Simulation summary

When neutral C_{i} in NbMoAlC (space group P-6m2) (32-atom cell) is calculated with LAK, the density of electronic states g(E) within roughly 0.4 eV on either side of the Fermi level is 0.435 states/eV per atom.
When GeSi11 (space group P-4m2) is calculated with PBEsol, the Hill-averaged shear modulus GH is 60.54 GPa, the VRH Young's modulus is 148.2 GPa, the C11 is 178.3 GPa and the C12 is 32.22 GPa.